Calculated properties

According to HSEsol, the v_In–Ga_Zn complex in IGZO (space group P2/m, #10) (ordered-cation model, ground-state structure for each q) (remark: not checked against measurements) has a ΔV_rel (q = -2, E_F = E_V) of -1.1 Å3, a relaxation volume for q = -2, E_F at the CBM of -8.4 Å3, a strain derivative of the defect formation energy, dE_f/dε, for biaxial tension in the (001) plane, q = -2, E_F at the VBM of 12 meV/% and a strain sensitivity of the charged-state formation energy at the VBM, q = -2, uniaxial tensile stress along [100], signed per unit tensile strain of 24 meV/%.